Simulation summary

Crystal, Case, Theory, Remark, Quadrupole coupling eQVzz/h of ⁶⁹Ga [MHz], Net spin on the atom (in its Voronoi cell) [electrons]
beta-Ga2O3, "Ca_Ga-Ga_i associate, charge +1, spin 1/2, on the Ga site with 6 O at a mean 2.00 Å, about C1 symmetry, nucleus: Ga with 4 O at 1.86 to 1.93 Å and 1 Ga at 2.47 Å, part of the defect, 2.47 Å from the atom with the most spin", PBEsol on HSE06 geometries, this charge is never the stable one, 21.1, 0.144
wurtzite GaN, "Cd_Ga-Cd_Ga associate, charge +1, spin 3/2, about C1 symmetry, nucleus: Ga with 4 N at 1.90 to 1.96 Å, 4.09 Å from the atom with the most spin", DD-PBE0 on HSE06 geometries, -, 16.0, -0.002